{"formula": "CaNi5", "sg": "P6/mmm, No. 191", "xc": "GGA-PBE", "net magnetic moment [μB/atom]": 0.37}
{"formula": "CdMnTe2", "sg": "P3m1", "case": "at 1.5 GPa", "xc": "LAK", "net magnetic moment [μB/atom]": 1.25}
{"formula": "spinel copper aluminate", "case": "on the lattice of CuGa2O4", "xc": "GGA-PBEsol", "net magnetic moment [μB/atom]": 0.14}
{"formula": "wolframite nickel tungstate", "case": "-2.4% uniaxial strain along [001]", "xc": "r²SCAN", "net magnetic moment [μB/atom]": 0.33}
{"formula": "beta-manganese dioxide", "sg": "P42/mnm, No. 136", "case": "-0.5% biaxial strain in the (001) plane", "xc": "GGA-PBEsol", "net magnetic moment [μB/atom]": 0.00}
{"formula": "Al8CoNi7", "sg": "Pmmm, No. 47", "case": "+1% biaxial strain in the (001) plane", "xc": "BLYP", "net magnetic moment [μB/atom]": 0.03}
{"formula": "BiFe2LaO6", "sg": "R32, No. 155", "case": "-1.6% biaxial strain in the (0001) plane", "xc": "GGA-PBEsol", "net magnetic moment [μB/atom]": 0.58}
{"formula": "silver ferrite", "sg": "R-3m, No. 166", "case": "+1.5% uniaxial strain along [1-100]", "xc": "GGA-PBEsol", "net magnetic moment [μB/atom]": 0.26}